Task: estimate the RPA@r2SCAN result for tetragonal AgTiHf in No. 123.
Answer: ΔHf -0.06 eV/atom

Q: What does PBEsol give for BaAu2SiS3Se in P1 (P1 order with 40% unlike pairs)?
A: The ΔHf is -0.82 eV/atom.

Q: What does r2SCAN+rVV10 give for TaMo3SSe7 in Pm (remark: doubtful: it includes the strain energy of another functional's geometry)?
A: The ΔHf is -0.82 eV/atom.

Q: What does RPA@PBEsol give for tetragonal Pd2FeMn in No. 139 (remark: not the ground state; doubtful: it includes the strain energy of another functional's geometry)?
A: The ΔHf is -0.27 eV/atom.

Task: estimate the rVV10 result for C8H6S2 in P21/c.
Answer: ΔHf -0.02 eV/atom

Task: estimate the WC result for Ge4SnSe2Te3 in R-3m (remark: doubtful: it includes the strain energy of another functional's geometry).
Answer: ΔHf -0.22 eV/atom

Task: estimate the SevenNet-l3i5 (machine-learned potential) result for orthorhombic Pd4CoFe5 in No. 65.
Answer: ΔHf -0.10 eV/atom

Task: estimate the r2SCAN result for orthorhombic GaAlCoY in No. 36.
Answer: ΔHf -0.53 eV/atom